Computed values

We ran rev-vdW-DF2 on r2SCAN+rVV10 geometries on the reaction Si-H + HF → Si-F + H2 of one molecule with one Si-H bond in amorphous hydrogenated silicon carbonitride (a-SiCN:H) containing 21 at.% hydrogen (Si₄₆N₃₂C₂₆H₂₈ model) (attack at Si bearing 1 H, 2 N and 1 C, leaving H attached to 1 Si, at one 1.47 Å bond selected for a low-energy TS) (remark: not checked against measurements; the glass is a bond-switching model; this glass's gap and easiest reactions may be those of defects) and found that its insertion energy of the intact molecule from the gas phase to a site beside the bond in the empty glass is -0.09 eV.

We ran r2SCAN on r2SCAN+rVV10 geometries on the reaction Ta-N + H2O → Ta-OH + H-N of one molecule with one Ta-N bond in Ta₃N₅ with an amorphous structure (at one representative 2.09 Å Ta–N bond, attacked Ta coordinated by 5 N, leaving N by 4 Ta at 97°, 99° and 148° to that bond) (remark: not checked against measurements; a learned potential made the glass; other bonds change too; the search is unsure in glasses with a metal) and found that its insertion energy of the intact molecule from the gas phase to a site beside the bond in the empty glass is -0.28 eV.

When the reaction Si-O + HCl → Si-Cl + H-O of one molecule with one Si-O bond in methylated silica glass (SiCOH) with equal numbers of methyl groups and Si atoms (simulation cell Si₂₂C₂₂O₃₃H₆₆) (at one 1.64 Å bond picked for a low transition state, with the attacked Si bonded to O at 1.62, O at 1.64, O at 1.65 and C at 1.84 Å, and the leaving O to 2 Si at an angle of 127° to the bond) is calculated with PBE0-D3(BJ) on r2SCAN+rVV10 geometries (remark: not checked against measurements; the glass is a bond-switching model), the insertion energy of the intact molecule from the gas phase to a site beside the bond in the empty glass is -0.48 eV.

When the reaction Si-O + HBr → Si-Br + H-O of one molecule with one Si-O bond in phosphorus-doped oxide (PSG) with 1 P per 8 Si (Si₃₂P₄O₇₄ cell) (for one 1.63 Å Si–O bond selected for low product energy, attacked Si coordinated by 4 O, leaving O by 2 Si, Si–O–Si angle 137°) is calculated with rev-vdW-DF2 on r2SCAN+rVV10 geometries (remark: not checked against measurements; the glass is a bond-switching model), the insertion energy of the intact molecule from the gas phase to a site beside the bond in the empty glass is -0.41 eV.

We ran r2SCAN+rVV10 on the reaction Si-H + H2 → Si-H + H2 of one molecule with one Si-H bond in hydrogenated silicon nitride glass (SiN:H, H atomic fraction 20%) represented by Si₄₄N₆₂H₂₆ (for one reaction site picked to give a low-energy transition state, where H bonded to 1 Si is displaced from Si bonded to 1 H and 3 N, breaking a 1.49 Å bond) (remark: not checked against measurements; the glass is a bond-switching model) and found that its insertion energy of the intact molecule from the gas phase to a site beside the bond in the empty glass is -0.04 eV.

We ran PBE0-D3(BJ) on r2SCAN+rVV10 geometries on the reaction Si-CH3 + H2 → Si-H + CH4 of one molecule with one Si-CH3 bond in amorphous hydrogenated silicon carbide (a-SiC:H) containing 42 at.% hydrogen (Si₄₀C₄₄H₆₀ model) (one representative site: d(Si–C) = 1.86 Å, attacked Si neighbors 4 C, leaving C neighbors 3 H + 1 Si, ∠Si–C–X = 107°, 113°, 114° from this bond) (remark: not checked against measurements; the glass is a bond-switching model) and found that its insertion energy of the intact molecule from the gas phase to a site beside the bond in the empty glass is -0.08 eV.

We ran r2SCAN+rVV10 on the reaction Si-O + HF → Si-F + H-O of one molecule with one Si-O bond in amorphous Si4O5N2 (at one 1.61 Å bond picked as typical, with the attacked Si bonded to 2 O and 2 N, and the leaving O to 2 Si at an angle of 167° to the bond) (remark: not checked against measurements; a learned potential made the glass) and found that its insertion energy of the intact molecule from the gas phase to a site beside the bond in the empty glass is -0.44 eV.

We ran PBE0-D3(BJ) on r2SCAN+rVV10 geometries on the reaction Al-O + H2S → Al-SH + H-O of one molecule with one Al-O bond in Al₂O₃ with an amorphous structure (at a typical 1.82 Å bond making Al–O–Al angles of 118° and 132°, target Al bonded to 5 O, leaving O to 3 Al) (remark: not checked against measurements; a learned potential made the glass; other bonds change too; the search is unsure in glasses with a metal; includes a lasting rearrangement of the glass) and found that its insertion energy of the intact molecule from the gas phase to a site beside the bond in the empty glass is 3.87 eV.

We ran PBE0-D3(BJ) on r2SCAN+rVV10 geometries on the reaction Si-O + HCl → Si-Cl + H-O of one molecule with one Si-O bond in organosilicate glass (SiCOH) with two methyl groups to three Si (modelled as Si27C18O45H54) (at one 1.65 Å bond picked for a low transition state, with the attacked Si bonded to 3 O and 1 C, and the leaving O to 2 Si at an angle of 127° to the bond) (remark: not checked against measurements; the glass is a bond-switching model) and found that its insertion energy of the intact molecule from the gas phase to a site beside the bond in the empty glass is -0.21 eV.

We ran r2SCAN+rVV10 on the reaction B-O + NH3 → B-NH2 + H-O of one molecule with one B-O bond in BSG (Si₃₀B₈O₇₂, B:Si = 4:15) (for one 1.37 Å B–O bond selected for low product energy, attacked B coordinated by 3 O, leaving O by 2 B, B–O–B angle 130°) (remark: not checked against measurements; the glass is a bond-switching model) and found that its insertion energy of the intact molecule from the gas phase to a site beside the bond in the empty glass is -1.03 eV.

We ran PBE0-D3(BJ) on r2SCAN+rVV10 geometries on the reaction Si-C + H2 → Si-H + H-C of one molecule with one Si-C bond in amorphous SiBCN with 8% H (modelled as Si28B24N54C8H10) (at one 1.77 Å bond picked for a low transition state and for a low product, with the attacked Si bonded to 2 N and 1 C, and the leaving C to 1 B and 2 Si at angles of 110° and 117° to the bond) (remark: not checked against measurements; the glass is a bond-switching model; this glass's gap and easiest reactions may be those of defects) and found that its insertion energy of the intact molecule from the gas phase to a site beside the bond in the empty glass is -0.16 eV.

When the reaction Si-N + H2O → Si-OH + H-N of one molecule with one Si-N bond in amorphous hydrogenated silicon carbonitride (a-SiCN:H) containing 39 at.% hydrogen (Si₃₆N₂₂C₂₈H₅₄ model) (single typical site: bond length 1.72 Å, Si under attack with 3 N and 1 C neighbors, departing N with 1 H and 2 Si neighbors at 118° and 128° to the bond) is calculated with r2SCAN+rVV10 (remark: not checked against measurements; the glass is a bond-switching model), the insertion energy of the intact molecule from the gas phase to a site beside the bond in the empty glass is -0.31 eV.

We ran PBE0-D3(BJ) on r2SCAN+rVV10 geometries on the reaction Si-O + H2O → Si-OH + H-O of one molecule with one Si-O bond in bond-switch-generated a-SiO₂ of normal density (for one representative 1.61 Å Si–O bond, attacked Si coordinated by 4 O, leaving O by 2 Si, Si–O–Si angle 166°) (remark: not checked against measurements; the glass is a bond-switching model) and found that its insertion energy of the intact molecule from the gas phase to a site beside the bond in the empty glass is -0.34 eV.

We ran r2SCAN on r2SCAN+rVV10 geometries on the reaction Ti-O + NH3 → Ti-NH2 + H-O of one molecule with one Ti-O bond in TiO₂ with an amorphous structure (for one 1.79 Å Ti–O bond selected for low product energy, attacked Ti coordinated by 5 O, leaving O by 2 Ti, Ti–O–Ti angle 138°) (remark: not checked against measurements; a learned potential made the glass; other bonds change too; the search is unsure in glasses with a metal) and found that its insertion energy of the intact molecule from the gas phase to a site beside the bond in the empty glass is -0.43 eV.

When the reaction Si-O + H2O → Si-OH + H-O of one molecule with one Si-O bond in Hf₂Si₂O₅N₂ with an amorphous structure (at one 1.64 Å bond selected for its low-energy transition state, attacked Si coordinated to 3 O and 1 N, leaving O to 1 Si and 2 Hf at 90° and 138° to that bond) is calculated with r2SCAN on r2SCAN+rVV10 geometries (remark: not checked against measurements; a learned potential made the glass; other bonds change too; the search is unsure in glasses with a metal), the insertion energy of the intact molecule from the gas phase to a site beside the bond in the empty glass is -0.64 eV.

We ran r2SCAN+rVV10 on the reaction Si-O + HF → Si-F + H-O of one molecule with one Si-O bond in amorphous silicon oxyfluoride (SiOF) whose F atomic fraction is 7% (represented by Si₃₆F₈O₆₈) (cleavage of one 1.62 Å bond selected for a low-lying TS, attacked Si coordinated to 1 F and 3 O, departing O to 2 Si, bond angle 122° at that O) (remark: not checked against measurements; the glass is a bond-switching model) and found that its insertion energy of the intact molecule from the gas phase to a site beside the bond in the empty glass is -0.44 eV.